| Compound | Symmetry | Case | Functional | Remark | Result |
|---|---|---|---|---|---|
| SbInSeTe2 | - | nanosheet | PW91 | doubtful | ionization potential 4.62 eV |
| hexagonal MnTe | - | +0.5% [1-100] uniaxial strain | PBEsol | - | net moment 0.00 μB per atom |
| rock salt ScN | - | - | PBEsol | - | density of states within about 0.2 eV of the Fermi level 0.031 states/eV per atom; shear modulus (Hill average) 166.3 GPa; Young's modulus (Hill average) 396.3 GPa; elastic constant C11 429.3 GPa; elastic constant C12 106.4 GPa; elastic constant C44 169.7 GPa |
| triclinic Sn2Ge5Si5 | P1 | - | PET-OMAD-S (machine-learned potential) | - | lowest optical phonon at the zone centre (negative if imaginary) 40.12 cm⁻¹ |
| tetragonal KAlF4 (potassium aluminum fluoride) | I-4m2 | - | PET-MAD-S 1.6 (machine-learned potential) | - | bulk modulus 27 GPa |
| monoclinic Zn2InAl3O8 (zinc indium aluminum oxide) | Cm | - | r2SCAN | doubtful: it includes the strain energy of another functional's geometry | energy of formation -2.50 eV per atom |
| tetragonal Zn3S2Se | I-4m2 | - | HSE06+D3(BJ) | - | calculated smallest direct gap 3.058 eV |
| Ta5Hf3C8 | R-3m | on the lattice of Ta5Nb3C8 | r2SCAN | - | calculated band gap 0.00 eV |